Simulation summary

Formula; Case; Theory; Remark; E_seg vs. substitutional solute in bulk NiAl (E_seg < 0: segregation favored) [eV]
Σ5 (210)[001] symmetric tilt coincidence-site-lattice boundary in CsCl-type NiAl with S occupying the Ni site; substituting for Ni 1.1 Å from the boundary plane, one solute atom per 0.73 nm²; DFT (r2SCAN); not checked against measurements; -1.07